DFT results

tetragonal NaLuF4 [P4/mmm] / DFT (r2SCAN) / V/N 12.6 Å³ per atom
tetragonal ThPd2GeSi [I4mm] / r2SCAN+rVV10 / density ρ 9.96 g/cm3 / crystal binding energy relative to isolated atoms 5.76 eV per atom / Fermi-level density of states 0.426 per eV per atom
Ta2NbCl7 [I4/m] / r2SCAN+rVV10 / magnetic moment per atom 0.00 μB/atom
NC–Si(O)–CH2–Si–H surface dimer / DFT (PBE) / strain and crowding energy E_strain+crowding 1.20 eV per dimer / ionization energy (IE) 6.29 eV